YScCSe [R3m], (11-20) slab, t_film = 7.1 Å
functional: DFT (PBEsol)
E_vac − E_CBM: 2.8 eV

AgGa3As2Se2 [P-4m2], Pb substituting for Ga (next to 2 As and 2 Se), 1 in 12
functional: DFT-LDA
calculated energy gap between occupied and unoccupied states: 0.000 eV

Y2PtAs2, slab cut parallel to the (11-20) plane, ≈8-Å-thick layer with the outermost Pt substituted by Ni, indices in the ordered crystal's lattice basis
functional: hybrid DFT (HSE06)
calculated E_g^dir: 0.371 eV

Fe6Co2N [I4/mmm], (101) surface, 12.3 Å film
functional: DFT (PBEsol)
E_surf: 2.7 J m-2

ordered Sc2Te0.75Se0.25 [Amm2]
functional: hybrid DFT (HSE06)
cell volume per atom: 22 A^3/atom

BaNiSn [P213], (001) slab, t_film = 10.3 Å
functional: DFT (r2SCAN)
work function Φ: 3.0 eV

MgGe2SnSe4 [Cmmm]
functional: hybrid DFT (HSE06)
calculated bandgap: 0.4 eV

La5SnTe4 [I4/m], (100) slab, t_film = 10.2 Å
functional: r2SCAN+SOC
work function Φ: 2.8 eV

K2CdSnS4 [C2], (100) surface, 7.1 Å film
functional: DFT (PBEsol)
E_vac − E_CBM: 3.8 eV

Mn4Co3Ni [P4/mmm], (110) slab, t_film = 10.0 Å
functional: hybrid DFT (HSE06)
total magnetic moment per atom: 2.6 Bohr magnetons per atom

HgGeSe [Pmn21], (110) slab, t_film = 6.6 Å
functional: DFT-LDA
calculated bandgap: 0.4 eV

LaYSn2Sb2O12 [P31m]
functional: DFT (PBEsol)
cell volume per atom: 14 A^3/atom

CrNi5 [P-62m], (10-10) slab, t_film = 14.7 Å
functional: DFT (PBEsol)
total magnetic moment per atom: 0.2 Bohr magnetons per atom

MnAu3, slab cut parallel to the (0001) plane, about 9 Å thick, with palladium in place of the outermost gold
functional: DFT (r2SCAN)
remark: doubtful
density of states within about 0.2 eV of the Fermi energy: 0.387 states/eV per atom
electron spin polarization in an energy window around E_F: -15.49 %

Cd4AsSe2I [I-42m], Cl-for-Se substitution (Cl_Se), 1 of 8 replaced
functional: PET-MAD-S 1.6 (machine-learned potential)
substitution energy E_sub: 0.0 eV

MgRuIrGe [F-43m], neutral vacancy on the Ge sublattice (V_Ge), 32-atom host supercell
functional: DFT (PBEsol)
density of states within about 0.4 eV of the Fermi energy: 0.702 states/eV per atom